copper [Fm3̄m], cleavage along a (100) plane doped with Y at Cu sites, Γ_Y = 3.92 nm⁻² (1 per 4 primitive 2D cells), cell charge q = 0, cut between atomic planes spaced by 1.79 Å, post-cleavage state with Y on the geometry-optimized surface | r2SCAN | E_vac − E_F (of the face with Y) 2.62 eV
iridium(110) surface [Fm3̄m], unreconstructed surface | r2SCAN+rVV10 on rescaled PBEsol geometries (remark: not checked against measurements) | E_vac − E_F 5.01 eV [expt.: Ir (phase not stated): work function 5.42 eV ((110) face, recommended literature value)]
moly disilicide [I4/mmm], cleavage along a (001) plane doped with Zr at Mo sites, C11b-type structure, Zr coverage 2.44 nm⁻² (1 per 4 in-plane primitive cells), neutral supercell, cut across a 1.33 Å interplanar gap, both faces Si-terminated, Zr on the post-cleavage relaxed surface | r2SCAN | E_vac − E_F (of the face with Zr) 4.34 eV
RuTi(100) surface [Pm3̄m], slab thickness 15.3 Å, surface cell 1×1, ions relaxed, plane spacing d = 1.53 Å at the cut, as-cut terminations Ti and Ru | r2SCAN (remark: r2SCAN probably overstates the clean faces' magnetism) | E_vac − E_F (on the side cut with Ti outermost) 3.66 eV | E_vac − E_F (on the side cut with Ru outermost) 3.81 eV
nickel(557) surface [Fm3̄m], stepped surface with (111) terraces, unreconstructed | LDA on rescaled PBEsol geometries (remark: not checked against measurements) | E_vac − E_F 5.33 eV [expt.: Ni (Fm-3m): work function 5.35 eV]
titanium(III) nitride(375) surface [Fm3̄m], unreconstructed step, vicinal (111) with Ti-terminated terraces, second-lowest-energy edge in PBEsol at midway chemical potentials, least-coordinated atom Ti (2 neighbours), stoichiometric | LDA on rescaled PBEsol geometries (remark: not checked against measurements) | E_vac − E_F 3.93 eV [expt.: TiN (Fm-3m): work function 4.6 eV]
NiSi2, (375) surface, fluorite structure, unreconstructed, terrace ending in a whole Si-Ni-Si layer, vicinal to (111), second lowest-energy edge termination in PBEsol at midway chemical potentials, whose least coordinated atom is Si with 5 neighbours, stoichiometric | RPBE on rescaled PBEsol geometries (remark: not checked against measurements) | E_vac − E_F 4.67 eV